First-principles data

We ran r²SCAN+rVV10 on a-C:H (67 at.% C and 33 at.% H, density 2.654 g/cm³) (remark: a learned potential made the glass; the glass is under strong stress; this method failed its lab check; its conductivities tend to be low) and found that its k_AF (T = 600 K) is 2.75 W/mK.
We ran r²SCAN+rVV10 on a-Sn19.1Zn10.3Ge7.4O63.2 (remark: a learned potential made the glass; this method failed its lab check; its conductivities tend to be low) and found that its k_AF (T = 100 K) is 0.420 W/mK, its k_AF (T = 150 K) is 0.556 W/mK, its k_AF (T = 200 K) is 0.648 W/mK, its k_AF (T = 250 K) is 0.713 W/mK, its k_AF (T = 400 K) is 0.814 W/mK and its k_AF (T = 500 K) is 0.845 W/mK.
When a-SiC:H (6 at.% Si, 78 at.% C and 16 at.% H, density 2.163 g/cm³) is calculated with r²SCAN+rVV10 (remark: a learned potential made the glass; this method failed its lab check; its conductivities tend to be low), the k_AF (T = 100 K) is 0.399 W/mK, the k_AF (T = 150 K) is 0.675 W/mK, the k_AF (T = 200 K) is 0.924 W/mK, the k_AF (T = 250 K) is 1.14 W/mK, the k_AF (T = 400 K) is 1.57 W/mK and the k_AF (T = 500 K) is 1.74 W/mK.
We ran r²SCAN+rVV10 on a-Hf20.6Ba19O60.3 (remark: a learned potential made the glass; this method failed its lab check; its conductivities tend to be low) and found that its k_AF (T = 600 K) is 0.600 W/mK.
We ran r²SCAN+rVV10 on a-Zr31.4La2.4O66.3 (remark: a learned potential made the glass; this method failed its lab check; its conductivities tend to be low) and found that its k_AF (T = 600 K) is 1.18 W/mK.
We ran r²SCAN+rVV10 on a-GeSiTeS (atomic ratio Ge:Si:Te:S = 31:9:43:17) (remark: a learned potential made the glass; this method failed its lab check; its conductivities tend to be low) and found that its k_AF (T = 100 K) is 0.128 W/mK, its k_AF (T = 150 K) is 0.135 W/mK, its k_AF (T = 200 K) is 0.137 W/mK, its k_AF (T = 250 K) is 0.139 W/mK, its k_AF (T = 400 K) is 0.140 W/mK and its k_AF (T = 500 K) is 0.141 W/mK.
When a-La32.1Lu9.6O50.2N8.2 is calculated with r²SCAN+rVV10 (remark: a learned potential made the glass; this method failed its lab check; its conductivities tend to be low), the k_AF (T = 600 K) is 0.768 W/mK.
When a-InSe (atomic ratio In:Se = 17:83) is calculated with r²SCAN+rVV10 (remark: a learned potential made the glass; this method failed its lab check; its conductivities tend to be low), the k_AF (T = 600 K) is 0.148 W/mK.
When a-GeTeSe (atomic ratio Ge:Te:Se = 25:40:35) is calculated with r²SCAN+rVV10 (remark: a learned potential made the glass; this method failed its lab check; its conductivities tend to be low), the k_AF (T = 100 K) is 0.117 W/mK, the k_AF (T = 150 K) is 0.122 W/mK, the k_AF (T = 200 K) is 0.124 W/mK, the k_AF (T = 250 K) is 0.125 W/mK, the k_AF (T = 400 K) is 0.126 W/mK and the k_AF (T = 500 K) is 0.126 W/mK.
We ran r²SCAN+rVV10 on a-La23.6Hf16.4O43.1N16.8 (remark: a learned potential made the glass; this method failed its lab check; its conductivities tend to be low) and found that its k_AF (T = 100 K) is 0.414 W/mK, its k_AF (T = 150 K) is 0.542 W/mK, its k_AF (T = 200 K) is 0.631 W/mK, its k_AF (T = 250 K) is 0.691 W/mK, its k_AF (T = 400 K) is 0.781 W/mK and its k_AF (T = 500 K) is 0.807 W/mK.
We ran r²SCAN+rVV10 on a-Ta21.7Nb6.9O71.4 (remark: a learned potential made the glass; this method failed its lab check; its conductivities tend to be low) and found that its k_AF (T = 600 K) is 0.810 W/mK.
We ran r²SCAN+rVV10 on amorphous Si54Mg40B6 oxide (remark: a learned potential made the glass; this method failed its lab check; its conductivities tend to be low) and found that its k_AF (T = 600 K) is 1.15 W/mK.
When amorphous P13Te76Se11 is calculated with r²SCAN+rVV10 (remark: a learned potential made the glass; this method failed its lab check; its conductivities tend to be low), the k_AF (T = 600 K) is 0.138 W/mK.
When a-Hf31.4La2.4O66.3 is calculated with r²SCAN+rVV10 (remark: a learned potential made the glass; this method failed its lab check; its conductivities tend to be low), the k_AF (T = 100 K) is 0.427 W/mK, the k_AF (T = 150 K) is 0.583 W/mK, the k_AF (T = 200 K) is 0.702 W/mK, the k_AF (T = 250 K) is 0.788 W/mK, the k_AF (T = 400 K) is 0.927 W/mK and the k_AF (T = 500 K) is 0.970 W/mK.
We ran r²SCAN+rVV10 on a-Sn23.7Zn14.5O61.8 (remark: a learned potential made the glass; this method failed its lab check; its conductivities tend to be low) and found that its k_AF (T = 100 K) is 0.440 W/mK, its k_AF (T = 150 K) is 0.582 W/mK, its k_AF (T = 200 K) is 0.681 W/mK, its k_AF (T = 250 K) is 0.750 W/mK, its k_AF (T = 400 K) is 0.856 W/mK and its k_AF (T = 500 K) is 0.888 W/mK.
We ran r²SCAN+rVV10 on a-Al26Ti11.7O62.3 (remark: a learned potential made the glass; this method failed its lab check; its conductivities tend to be low) and found that its k_AF (T = 100 K) is 0.556 W/mK, its k_AF (T = 150 K) is 0.872 W/mK, its k_AF (T = 200 K) is 1.11 W/mK, its k_AF (T = 250 K) is 1.29 W/mK, its k_AF (T = 400 K) is 1.59 W/mK and its k_AF (T = 500 K) is 1.68 W/mK.
When a-PTeSe (atomic ratio P:Te:Se = 5:52:43) is calculated with r²SCAN+rVV10 (remark: a learned potential made the glass; this method failed its lab check; its conductivities tend to be low), the k_AF (T = 600 K) is 0.138 W/mK.
When a-PTeSe8 is calculated with r²SCAN+rVV10 (remark: a learned potential made the glass; this method failed its lab check; its conductivities tend to be low), the k_AF (T = 100 K) is 0.124 W/mK, the k_AF (T = 150 K) is 0.129 W/mK, the k_AF (T = 200 K) is 0.131 W/mK, the k_AF (T = 250 K) is 0.132 W/mK, the k_AF (T = 400 K) is 0.133 W/mK and the k_AF (T = 500 K) is 0.133 W/mK.
When a-AsTeSe (atomic ratio As:Te:Se = 29:33:38) is calculated with r²SCAN+rVV10 (remark: a learned potential made the glass; this method failed its lab check; its conductivities tend to be low), the k_AF (T = 100 K) is 0.127 W/mK, the k_AF (T = 150 K) is 0.132 W/mK, the k_AF (T = 200 K) is 0.134 W/mK, the k_AF (T = 250 K) is 0.135 W/mK, the k_AF (T = 400 K) is 0.136 W/mK and the k_AF (T = 500 K) is 0.136 W/mK.
When a-Si20.3Zr7Ge6O66.7 is calculated with r²SCAN+rVV10 (remark: a learned potential made the glass; this method failed its lab check; its conductivities tend to be low), the k_AF (T = 100 K) is 0.380 W/mK, the k_AF (T = 150 K) is 0.495 W/mK, the k_AF (T = 200 K) is 0.571 W/mK, the k_AF (T = 250 K) is 0.625 W/mK, the k_AF (T = 400 K) is 0.725 W/mK and the k_AF (T = 500 K) is 0.762 W/mK.
We ran r²SCAN+rVV10 on amorphous Ge11Ga8Se81 (remark: a learned potential made the glass; this method failed its lab check; its conductivities tend to be low) and found that its k_AF (T = 600 K) is 0.139 W/mK.
We ran r²SCAN+rVV10 on a-C:H (81 at.% C and 19 at.% H, density 2.298 g/cm³) (remark: a learned potential made the glass; this method failed its lab check; its conductivities tend to be low) and found that its k_AF (T = 600 K) is 2.35 W/mK.
We ran r²SCAN+rVV10 on a-Al25.1Hf11.7Si5O32.6N25.6 (remark: a learned potential made the glass; this method failed its lab check; its conductivities tend to be low) and found that its k_AF (T = 100 K) is 0.360 W/mK, its k_AF (T = 150 K) is 0.562 W/mK, its k_AF (T = 200 K) is 0.724 W/mK, its k_AF (T = 250 K) is 0.845 W/mK, its k_AF (T = 400 K) is 1.05 W/mK and its k_AF (T = 500 K) is 1.12 W/mK.
We ran r²SCAN+rVV10 on a-Si26.2Ca10.7O63.1 (remark: a learned potential made the glass; this method failed its lab check; its conductivities tend to be low) and found that its k_AF (T = 100 K) is 0.429 W/mK, its k_AF (T = 150 K) is 0.578 W/mK, its k_AF (T = 200 K) is 0.678 W/mK, its k_AF (T = 250 K) is 0.748 W/mK, its k_AF (T = 400 K) is 0.871 W/mK and its k_AF (T = 500 K) is 0.916 W/mK.